Calculated properties

We ran r2SCAN+rVV10 on the reaction B-O + H2 → B-H + H-O of one molecule with one B-O bond in borosilicate glass with four B to 15 Si (modelled as Si30B8O72) (at one 1.36 Å bond picked as typical, with the attacked B bonded to 3 O, and the leaving O to 1 B and 1 Si at an angle of 125° to the bond, in the product) (remark: the glass is a bond-switching model; the attacked bond doesn't fully break) and found that its net Bader charge of the boron atom under attack is 2.27 e, its net Bader charge on the departing O is -1.49 e, its QTAIM charge of the molecule's attacking H atom is -0.64 e and its Bader charge of the transferred hydrogen is 0.68 e.